methylated amorphous SiO₂ with 2.8 × 10¹⁴ Si-CH₃/cm² and 1.4 × 10¹⁴ OH/cm² (SiOCH model), reaction OH* + OctPO3H2 → C8H18O3P* + H2O (OctPO3H2 = octylphosphonic acid), 2.90 nm² cell, gas at 10 Pa / transition-state theory on ωB97M-V//r2SCAN+rVV10 (remark: r2SCAN+rVV10 missed its lab check on sticking probabilities; one patch of a glass that a learned potential made; the slab may have a lower form) / Arrhenius activation energy for reaction from the adsorbed state (250 °C) 0.76 eV / log10 of the forward rate constant from the adsorbed state (s⁻¹) at 250 °C 4.3 / log10 of the reverse rate constant in s⁻¹ at 250 °C 8.0 / log10 of the probability of reaction per gas-surface collision at 250 °C -2.8
Mo(cyclo-C(CHCH₃)CHCHCHCHCH)* → Mo* + cyclo-C(CHCH₃)CHCHCHCHCH* on Mo(110) / rev-vdW-DF2 (remark: this method puts whole depositions too far uphill) / ΔrE for separately adsorbed species -0.16 eV
isolated Al₂O₃(001) slab of 5 cation layers built from the θ phase (C2/m), indexed on a 11.8 × 2.9 × 5.6 Å cell, bare / one-shot HSE06 on r2SCAN+rVV10 orbitals and geometries (remark: not checked against measurements; the k-mesh can miss a band edge) / ionization potential (IP) at the face with the higher vacuum level 7.71 eV / ionization energy of the surface with the lower vacuum level 7.37 eV / electron affinity referenced to the higher of the slab's two vacuum levels 3.70 eV / electron affinity of the surface with the lower vacuum level 3.36 eV / calculated band gap (counting any surface states) 4.01 eV
an isolated pair of neutral Cl and Lu atoms, lowest electronic state found, head-on collision, by centre-of-mass energy / scalar-relativistic Hartree-Fock (remark: not checked against measurements) / distance of closest approach r0 at E = 1 eV 1.809 Å / distance of closest approach r0 at E = 3 eV 1.744 Å / distance of closest approach r0 at E = 10 eV 1.593 Å / distance of closest approach r0 at E = 30 eV 1.368 Å / distance of closest approach r0 at E = 100 eV 1.066 Å / distance of closest approach r0 at E = 300 eV 0.820 Å
the gas-phase dissociation Ni(NMe2)⁻ → Ni + NMe2⁻ / ωB97M-V//ωB97X-D3(BJ) (remark: not checked against measurements; the double hybrid and the other functionals disagree; a ground state's spin is unsure) / energy of dissociation at 0 K 2.55 eV
a-InGaO (In:Ga = 1:2), O atom (neighbours Ga at 1.83 Å (which has 4 O), In at 2.07 Å (4 O), In at 2.13 Å (6 O)), defect-free, quenched sample 1 / r2SCAN ΔSCF (remark: not checked against measurements; a learned potential made the glass) / O 1s XPS binding energy shift vs. the mean over O atoms in the defect-free film 0.30 eV
ZnO (P63mc) with Zr on 2.08% of the Zn sites (8.8×10²⁰ cm⁻³), periodic array of neutral dopants, at the undoped r2SCAN lattice, no spin-orbit coupling / TASK on r2SCAN geometries (remark: not checked against measurements) / free electrons per dopant 2
a-InGaO (In:Ga = 2:1), O atom (bonded to 3 In and 1 Ga; 2.63 Å from the defect) at interstitial H (charge +1; as a hydroxyl; nearest metals In at 2.4 Å, In at 2.6 Å, In at 2.7 Å, In at 2.7 Å and Ga at 2.9 Å) / LAK on r2SCAN geometries (remark: such values missed their lab check; a learned potential made the glass) / electric quadrupole coupling constant C_Q of the O-17 nucleus 1.39 MHz
HfO2 (Pca21), interstitial B / HSE06 hybrid DFT / distance between B and its nearest neighbor O in the +3 charge state 1.44 Å / distance between B and its nearest neighbor O in the +1 charge state 1.44 Å / distance between B and its nearest neighbor O in the -1 charge state 1.49 Å
Si substituting for Ni at the coincidence interface of Pnma NiSi(010) with Ta-terminated WC-type TaN(0001), substituting for Ni 1.0 Å from the interface plane, one antisite atom per 1.42 nm², matched at 5:19 surface cells, rotated by 7.4°, TaN strained by 3.5% and -3% / r2SCAN meta-GGA (remark: not checked against measurements; an idealized interface, with no sites tried inside the TaN) / energy change on moving the solute from a substitutional site in bulk NiSi to the segregation site -1.64 eV
non-crystalline InGaZnO₄ formed by cooling at 270 kelvin per picosecond, Ga atom (bonded to 5 O at 1.92 to 1.98 Å), defect-free, quenched sample 7 / HSE06 on r2SCAN geometries (remark: such values missed their lab check; a learned potential made the glass) / gallium-71 quadrupolar coupling C_Q 13.7 MHz
hydroxylated wurtzite ZnO(0001) with 5.6 bridging OH per nm², after adsorbing 0.9 HF per nm², 1.08 nm² cell / r2SCAN+rVV10 (remark: a rebuilt layer, which a real surface needn't reach; from a provisional projection; the polar slab has an unscreened field) / ICOHP_avg,before of retained Zn–O back bonds for surface Zn that ends up bonded to 1 added F -1.81 eV / back-bond strength as mean ICOHP after modification, intact Zn–O bonds of surface Zn bonded to 1 added F -1.82 eV
polar orthorhombic (Pca21) ZrO2 with Be on 3.12% of the cation sites and compensating vacancies on 1.56% of the O sites, (111) film at 0% biaxial strain, one quasi-random Zr31BeO63 cell, single domain, axis 1 the long one and 3 along the polarization as counted from fluorite / DFT (PBEsol) (remark: not checked against measurements) / elastic stiffness coefficient c11 (Voigt notation) 335 GPa / elastic stiffness coefficient c22 (Voigt notation) 340 GPa / elastic stiffness coefficient c33 (Voigt notation) 318 GPa / elastic stiffness coefficient c23 (Voigt notation) 100 GPa / elastic stiffness coefficient c13 (Voigt notation) 115 GPa / elastic stiffness coefficient c12 (Voigt notation) 142 GPa
2-atom Cu nanocluster on NH₂- and H-functionalized Si(100)-(2×1) (one of each per dimer, all NH₂ along one edge of the row), lowest heaped or upright form / r2SCAN+rVV10 (remark: may include a change of the surface itself; the heaped form may be barely stable, or a saddle) / closest Cu···Cu contact within the cluster 2.25 Å / min. distance to a surface hydrogen atom 2.23 Å / cluster charge by Bader (QTAIM) partitioning -0.16 e / total Hirshfeld spin moment of the cluster 0.0 μB / cluster–substrate binding energy excluding the relaxation of the detached cluster (positive = bound) 1.80 eV
chlorine atom adsorbed on the Si termination of NiSi₂(111), 2.0 Cl atoms/nm², most stable site / rev-vdW-DF2 / Cl local vibrational mode (LVM) frequency, lowest of three, host frozen 60 cm^-1 / Cl local vibrational mode (LVM) frequency, middle of three, host frozen 80 cm^-1 / highest of the three vibrational frequencies of Cl (host atoms fixed) 317 cm^-1
the gas-phase dissociation Ni(O)H → NiO + H / PBE0-D3(BJ)//ωB97X-D3(BJ) (remark: not checked against measurements; a ground state's spin is unsure) / ΔE_diss(0 K) 2.10 eV
an O vacancy holding one H in amorphous Ga-Zn oxide (Ga:Zn = 5:1), charge +1, with H bonded to Ga at 1.55 Å, and 2.48 Å from the nearest O / r2SCAN meta-GGA (remark: a learned potential made the glass; this method's wavenumbers just missed their lab check) / wavenumber of the stiffest harmonic H mode 1961 cm^-1 / Bader charge of the hydrogen atom -0.37 e
gas-phase electron-impact dissociative ionization NiHCl + e⁻ → Cl⁺ + NiH + 2e⁻ / r2SCAN-D4//ωB97X-D3(BJ) (remark: not checked against measurements) / thermochemical reaction threshold ΔE(0 K) 16.73 eV
ZrO2/SiO2 on Si(001), Zr atom (bonded to 6 O at 1.98 to 2.38 Å; 3.7 Å into the amorphous ZrO2 from the SiO2/ZrO2 interface nearest the channel's lower face) in a stack / r2SCAN ΔSCF on HSE06 geometries (remark: atoms' shifts narrowly missed their lab check; one small model of the interface; a final state kept from drawing electrons into an empty level) / Zr 3d binding energy shift relative to the average inside the amorphous ZrO₂ -0.22 eV
wurtzite AlN doped with Hf (6.25% of cation sites), charge-compensated by cation vacancies (2.08% of cation sites), (0001) film at -3% biaxial strain, one quasi-random Al44Hf3N48 cell / DFT (PBEsol) (remark: the same calculation in r2SCAN+rVV10 missed its lab check) / ion-clamped dielectric constant perpendicular to c 4.75 / εzz^∞ (z ∥ c) 5.03
amorphous Al₂O₃ sandwiched between W(110) electrodes with 6.2 additional O atoms/nm², O atom (bonded to 2 Al at 1.84 to 1.85 Å and 1 W at 2.17 Å; 3.1 Å from the defect's centre; 2.2 Å into the amorphous Al2O3 from the electrode's outer plane) at Al on W's site (in the electrode's outer plane) in a stack / r2SCAN ΔSCF (remark: atoms' shifts narrowly missed their lab check; one small model of the interface; the stack has a lower, rebuilt form; includes a wider rearrangement of the stack; the oxide's binding energies are probably too high) / oxygen 1s photoelectron binding energy Eb below the Fermi level, calibrated to one experimental reference line 530.54 eV
an isolated pair of neutral Mg and Hg atoms, lowest electronic state found, relative to the separate atoms / scalar-relativistic PBE0 (remark: not checked against measurements) / interatomic potential energy U(r) at r = 2 Å 3.002 eV / interatomic potential energy U(r) at r = 2.2 Å 1.470 eV / interatomic potential energy U(r) at r = 2.4 Å 0.682 eV / interatomic potential energy U(r) at r = 2.6 Å 0.279 eV / interatomic potential energy U(r) at r = 2.8 Å 0.078 eV / interatomic potential energy U(r) at r = 3 Å -0.017 eV
strontium tin phosphide SrSnP (P4/nmm, no. 129), r2SCAN structure / r2SCAN with spin–orbit coupling + Boltzmann transport with a constant relaxation time (remark: the same calculation in r2SCAN missed its lab check on Hall coefficients for a constant mean free path; without dispersion, so weakly bound layers or chains may lie too far apart; so anisotropic that a polycrystal's value can lie far from the mean) / normal Hall coefficient at 295 K (low field along a, negative for n-type conduction) -5.42 ×10⁻¹⁰ m³/C / ordinary Hall resistivity per unit field ρH/B at 295 K for weak B along c (negative for electron-like conduction) -2.69 ×10⁻¹⁰ m³/C / orientation-averaged normal Hall coefficient at 295 K (low field, negative for n-type conduction) -4.51 ×10⁻¹⁰ m³/C
diffusion of the O self-interstitial along the (101) twin boundary in monoclinic ZrO2, charge -2 / r2SCAN meta-GGA (remark: not checked against measurements; no finite-size charge correction) / barrier height for diffusive migration along [010] 0.71 eV / barrier height for diffusive migration along [1̄01] 0.56 eV / migration barrier along the easiest direction, referenced to bulk 0.36 eV
gas-phase dissociative ionization e⁻ + TiMe2 → TiMe⁺ + CH3 + 2 e⁻ / CCSD(T)//ωB97X-D3(BJ) (remark: not checked against measurements) / thermochemical reaction threshold ΔE(0 K) 9.19 eV
V_O defect in amorphous In-Ga-Zn oxide, In/Ga/Zn = 1/2/1, mean over sites / r2SCAN meta-GGA (remark: a learned potential made the glass; not checked against measurements; the RPA puts such levels lower in energy) / (+2/0) charge transition level below the CBM -0.03 eV / E_CBM − ε(+2/0), with any energy-lowering hop made in each charge state -0.33 eV / ε(+2/0) below the CBM, with both charge states at the same site 0.06 eV
the reactant complex of the gas-phase ligand exchange Rh(CH2CHCH2)3 + Al(CH3)2Cl → Rh(CH2CHCH2)2Cl + Al(CH2CHCH2)(CH3)2, singlet / ωB97X-D3(BJ) / r_Al–C (bond formed during the reaction) 2.84 Å / Mayer bond index of the Al-C bond that the reaction creates 0.03
gas-phase ligand-exchange intermediate (reactants ZnCl₂ + Al(CH₃)₃, products Zn(CH₃)Cl + Al(CH₃)₂Cl), singlet, with both the old and the new bonds / ωB97X-D3(BJ) / Zn-Cl internuclear distance for the bond broken in going from reactants to products 2.30 Å / MBO(Zn–Cl) for the bond broken during the reaction 0.63 / Al-C internuclear distance for the bond broken in going from reactants to products 2.20 Å / MBO(Al–C) for the bond broken during the reaction 0.47 / r_Zn–C (bond formed during the reaction) 2.07 Å / Mayer bond index of the Zn-C bond that the reaction creates 0.71
amorphous Si3N4 with 4.3 NH2 and 4.3 NH per nm², reaction N-H* + MoO2Cl2 → N-MoO2Cl* + HCl at a full inhibitor layer of benzenethiol (bound by PhSH + NH2* → C6H5S* + NH3; 3.4 per nm²), less one molecule per cell,, 1.16 nm² cell, gas at 10 Pa / transition-state theory on rev-vdW-DF2//r2SCAN+rVV10 (remark: not checked against measurements; its edge-sharing tetrahedra may be unusually reactive; one patch of a glass that a learned potential made; the slab has a lower form; with estimated vibrations) / Arrhenius activation energy for reaction from the adsorbed state (400 °C) 1.27 eV / log10 of the forward rate constant from the adsorbed state (s⁻¹) at 400 °C 3.7 / log10 of the probability of reaction per gas-surface collision at 400 °C -6.9
dissociation of adsorbed PH into adsorbed H and P on Rh(211) / optB88-vdW//rev-vdW-DF2 (remark: the same calculation in rev-vdW-DF2 missed its lab check) / transition-state energy relative to the adsorbed reactant 0.19 eV
H at an interstitial site in amorphous In-Ga-Zn oxide (In:Ga:Zn = 1:4:1 at. ratio), 174-atom sample no. 1 / DD-PBE0 (remark: a learned potential made the glass; not checked against measurements) / thermodynamic transition level (+1/-1) below EC (most favorable site per charge state, only hydride configurations at q = -1) 0.20 eV / EC − ε(+1/-1) with each charge state at its lowest-energy site 0.20 eV
LuRh (Pm-3m), r2SCAN structure / r2SCAN + Boltzmann transport with a constant mean free path (remark: this method missed its lab check; the mean Hall coefficient's sign depends on the scattering that is assumed; the bands' parts of the mean Hall coefficient nearly cancel, so unequal scattering could change even its sign) / ordinary low-field Hall coefficient RH at 295 K (negative for electrons) -0.024 ×10⁻¹⁰ m³/C